Simulation summary

crystal; system; functional; remark; energy per atom relative to the bulk metal [eV]; mean adsorption energy per atom relative to free atoms (positive = exothermic) [eV]
Re3 supported on trimethylsilylated α-cristobalite SiO₂(101) with OSiMe3 and OH surface densities of 2.4 and 2.4 nm⁻², respectively; lowest-energy isomer identified, without surface reaction; r²SCAN+rVV10; "this method missed its lab check; may include a change of the surface itself; an atom lies within the surface; rests on an intact structure that is metastable against reacting with the surface"; 5.02; 2.94